CdCuOS (space group P4/nmm) by MACE-MPA-0 (machine-learned potential) → bulk modulus B 53 GPa
FrRuCl₂F₄ (space group P1̄) by DFT-LDA (remark: not the ground state) → maximum atom-resolved spin moment 1.934 Bohr magnetons
Zr₂TiNi intermetallic (space group P4/mmm) by PET-OMat-S (machine-learned potential) → volume per atom 18 A^3/atom
LaLuNSeF (space group C2/m) by AM05 → volume per atom 20 A^3/atom
SnPAsO6 (space group P312), on the lattice of SnVAsO6 by GGA-PBEsol → lowest q = 0 optical phonon frequency ν_opt (minus sign if imaginary) 106.4 1/cm
In4AlPSb4 (space group I-4m2) by r²SCAN (remark: without LO-TO splitting) → maximum zone-center phonon frequency (no LO-TO splitting) 317 1/cm
antiperovskite Mg₃NBi, at 15 GPa by HSE → computed minimum direct band gap 1.622 eV
LiTiRhPb intermetallic (space group F4̄3m), with the lattice vectors of LiZrRhPb by BLYP → computed band gap E_g 0.8 eV
beta-selenium(IV) oxide, ε_biax = +0.8% in the (001) plane by PBE0 → computed band gap E_g 5.8 eV
Nb3MoS5Se3 (space group P3m1) by r²SCAN+D3(BJ) → volumetric mass density 5.305 g/cc, average nearest-neighbour interatomic distance 2.485 Å, a 3.337 Å, lattice constant c 25.05 Å, mean distance between the niobium site and the 6 closest atoms 2.522 Å
ZnIn₂TiO₆ (zinc indium titanium oxide) (space group R3), -4.5% [0001] uniaxial strain by SevenNet-l3i5 (machine-learned potential) → strain energy per atom 3.485 meV/atom, uniaxial stress (tension positive) -2.687 GPa
BNbO4 (space group F-43m), +2% biaxial strain in the (001) plane, other dimensions held by GGA-PBEsol → lowest q = 0 optical phonon frequency ν_opt (minus sign if imaginary) 123.8 1/cm, orientationally averaged electronic relative permittivity ε_r,∞ 2.844, n_avg (long-wavelength limit, mean over directions) 1.686, birefringence Δn (n_e − n_o) -0.014
Ag₃Tl₂BiO₆ (silver thallium bismuth oxide) (space group C2/m) by HSE → a 6.074 Å, lattice constant b 10.51 Å, lattice constant c 6.669 Å, volumetric mass density 8.488 g/cc, average nearest-neighbour interatomic distance 2.133 Å, conventional-cell β 107.6 °
YZrAs (yttrium zirconium arsenide) (space group I4/mmm) by r²SCAN → density of states within about 0.4 eV of the Fermi energy 0.804 states/eV per atom
BaHN (space group Pnma) by SCAN+rVV10 → volume per atom 17 A^3/atom
L12 ZrPt₃ (space group Pm3̄m), (001) in-plane biaxial strain of +1.5%, no out-of-plane cell relaxation by HSE → computed band gap E_g 0.0 eV